DFT results

Calculations on BeCd<sub>3</sub>Se<sub>2</sub>Te<sub>2</sub> (Pmm2) with DFT-r2SCAN (remark: doubtful) yield a ⟨ε<sub>∞</sub>⟩ of 6.958 and an orientationally averaged refractive index in the long-wavelength limit of 2.638.
With DFT-r2SCAN, we obtain for GeSiC (P3m1) (at 3 GPa) a lowest zone-center optical phonon frequency (negative if imaginary) of 91.16 1/cm.
With WC, we obtain for CuNi<sub>2</sub>Co<sub>3</sub> (P4/mmm) (on the lattice of PtNi2Co3) a density of states N(E) averaged over approximately E<sub>F</sub> ± 0.2 eV of 1.282 states/eV per atom, a spin polarization ratio near the Fermi energy of -75.47 % and a largest on-site spin moment of 1.801 μB.
With evGW@r2SCAN, we obtain for Cu<sub>3</sub>Al<sub>3</sub>SiSe<sub>8</sub> (P-4) a theoretical band gap of 2.58 eV.